Computed values

LAK on r2SCAN geometries run on amorphous InGaZnO4 (cooled at 270 K/ps), O atom (bonded to 2 Ga and 1 Zn; 2.08 Å from the defect) at interstitial H (charge -1; as a hydroxyl; nearest metals Zn at 2.5 Å, In at 2.7 Å, Ga at 2.9 Å, In at 3.0 Å and In at 3.0 Å) (remark: such values missed their lab check; a learned potential made the glass; it may ionize in a larger cell; metals trap two of the electrons, and in HSE06 such forms are almost never as stable as charge +1) finished: oxygen-17 quadrupolar coupling C_Q = 4.72 MHz